At the r2SCAN+rVV10 level, the cadmium beryllium telluride CdBeTe2 (space group Cm) (at T = 300 K) shows an upper cut-off frequency enclosing 50% of the integrated spectral thermal conductivity κ(ω) for 100 nm grains of 47 1/cm and an upper cut-off frequency enclosing 90% of the integrated spectral thermal conductivity κ(ω) for 100 nm grains of 109 1/cm.
At the r2SCAN+U level, the cobalt indium oxide CoIn2O4 (space group Fd-3m) (at T = 300 K) shows an upper cut-off frequency enclosing 50% of the integrated spectral thermal conductivity κ(ω) for 100 nm grains of 82 1/cm and an upper cut-off frequency enclosing 90% of the integrated spectral thermal conductivity κ(ω) for 100 nm grains of 186 1/cm.
At the DFT-r2SCAN level, AgWSbO6 (space group P-31c) (at 300 K) shows an upper cut-off frequency enclosing 50% of the integrated spectral thermal conductivity κ(ω) for 100 nm grains of 61 1/cm and an upper cut-off frequency enclosing 90% of the integrated spectral thermal conductivity κ(ω) for 100 nm grains of 258 1/cm.
According to DFT-r2SCAN, La3Si2O8F (space group C2/c) (at T = 300 K) has an upper cut-off frequency enclosing 50% of the integrated spectral thermal conductivity κ(ω) for 100 nm grains of 60 1/cm and an upper cut-off frequency enclosing 90% of the integrated spectral thermal conductivity κ(ω) for 100 nm grains of 376 1/cm.
According to DFT-r2SCAN, the hafnium sulfide HfS2 (space group Fd-3m) (at T = 300 K) has an upper cut-off frequency enclosing 50% of the integrated spectral thermal conductivity κ(ω) for 100 nm grains of 45 1/cm and an upper cut-off frequency enclosing 90% of the integrated spectral thermal conductivity κ(ω) for 100 nm grains of 86 1/cm.
At the r2SCAN+rVV10 level, CH4LiN3 (space group P2_1/c) (at T = 300 K) shows an upper cut-off frequency enclosing 50% of the integrated spectral thermal conductivity κ(ω) for 100 nm grains of 81 1/cm and an upper cut-off frequency enclosing 90% of the integrated spectral thermal conductivity κ(ω) for 100 nm grains of 163 1/cm.
At the DFT-r2SCAN level, the aluminum tungsten oxide Al2WO6 (space group P-31m) (at T = 300 K) shows an upper cut-off frequency enclosing 50% of the integrated spectral thermal conductivity κ(ω) for 100 nm grains of 144 1/cm and an upper cut-off frequency enclosing 90% of the integrated spectral thermal conductivity κ(ω) for 100 nm grains of 444 1/cm.
At the DFT-r2SCAN level, YAg2InO4 (space group P-3m1) (at 300 K) shows an upper cut-off frequency enclosing 50% of the integrated spectral thermal conductivity κ(ω) for 100 nm grains of 99 1/cm and an upper cut-off frequency enclosing 90% of the integrated spectral thermal conductivity κ(ω) for 100 nm grains of 228 1/cm.